Within RPBE on r²SCAN geometries, amorphous Ni<sub>50</sub>Ta<sub>50</sub> with one added Y atom (initially placed in the largest voids and relaxed, averaged over sites) (remark: not checked against measurements; a learned potential made the glass) is found to have a heat of solution relative to bulk Y of 1.49 eV.
Within optB86b-vdW on r²SCAN geometries, Zn on Ni's site in Ni2Al3 (P-3m1) (rich limits set by the pure elements or spontaneous vacancies, ignoring other compounds) (remark: not checked against measurements) is found to have a Zn impurity formation energy in the Ni-rich limit, referenced to bulk Zn of 1.42 eV and a Zn impurity formation energy in the Al-rich limit, referenced to bulk Zn of -0.12 eV.